DFT results

orthorhombic Pt1 Pu2 (space group Pnma), (0 1 0) surface plane, t_film = 8.2 Å | DFT-PBEsol | net magnetic moment μ: 3.86 μ_B/atom
tetragonal Ba1 In5 Y4 (space group P4/mmm), (1 1 0) surface plane, t_film = 8.0 Å | WC | computed band gap Eg: 0.00 eV